formula  space group  system  theory  average volume per atom [Å³ per atom]
CsKPb2As2  P3m1  -  PET-OMat-S+D3(BJ) (machine-learned potential)  35
TaNiGe  #129  -  DFT (r2SCAN)  14
titanium tritelluride  #11  +1.5% strain applied along the [100] axis  r2SCAN+D3(BJ)  27
HfTiRuCo  P4mm  -  DFT (PBEsol)  15